Calculated properties

[r2SCAN ΔSCF on r2SCAN+rVV10 geometries] bare α-Al2O3 (0001) substrate, surface Al atom (bonded to 3 O, and to Cl of the adsorbate; 0.4 Å above the adsorbate-free surface's top heavy atom; one of 3 alike) beside the adsorbed product of the step MoCl5 → MoCl4* + Cl*, adsorbate coverage of 0.73 per nm² (remark: its lab check passed, but had no case like this; its calibration, in a metal, may not carry over; the product may have lower forms): Al 2p3/2 core ionization energy (relative to the vacuum level of the surface with no adsorbate, calibrated using one experimental peak) = 78.99 eV